Calculated properties

## NbScSr2O6 in C2/c, No. 15
PBEsol results
lowest optical phonon at the zone centre (negative if imaginary): -62.44 cm⁻¹

## rock-salt SrS in Fm-3m, +3.6% biaxial strain in the (110) plane
PBE+D3 results
energy relative to the unstrained cell: 21.20 meV/atom
mean in-plane stress, positive in tension: 3.255 GPa

## Mn6Ga2CN in P4/mmm, -2.25% uniaxial strain along [001]
PBEsol results
net magnetic moment: 0.7 μB per atom

## Zr2HfO6 in P-3m1, at 10 GPa
GW (G0W0@PBE) results
computed smallest direct gap: 5.219 eV

## hexagonal divanadium nitride, uniaxial strain ε = -1% along [11-20]
PET-OMAD-S (machine-learned potential) results
volume: 10 Å³ per atom

## CuAl in Pmmn, No. 59, +3.6% equibiaxial strain in (010), other strain components zero
r2SCAN results
lowest optical phonon at the zone centre (negative if imaginary): 113.4 cm⁻¹

## half-Heusler FeVSb, lattice parameters set to NbFeSb values
LDA (VWN) results
remark: doubtful: the gap is so narrow that the bands may be inverted
mean electron effective mass: 0.55 electron masses

## perovskite GaYO3
LDA results
remark: doubtful: it includes the strain energy of another functional's geometry
formation energy: -3.1 eV per atom

## SnSi7 in P-43m, No. 215, uniaxial strain ε = +1% along [110]
GFN1-xTB (tight binding) results
energy relative to the unstrained cell: 0.735 meV/atom
uniaxial stress, positive in tension: 1.038 GPa

## yttrium tantalate in I-4m2, No. 119
MACE-MPA-0+D3(BJ) (machine-learned potential) results
lowest optical phonon at the zone centre (negative if imaginary): 38.69 cm⁻¹

## Ba2MnCdO4 in P4/mmm, +2.4% biaxial strain in the (001) plane, other dimensions held
PBEsol results
computed band gap: 0.0 eV

## GeS in Fm-3m
r2SCAN+rVV10 results
shear modulus (Hill average): 54.99 GPa
Young's modulus (Hill average): 131.0 GPa
energy relative to the Pnma structure: 99.30 meV/atom
Poisson's ratio (Hill average): 0.191
longitudinal speed of sound in a polycrystal: 5.662 km/s
transverse speed of sound in a polycrystal: 3.500 km/s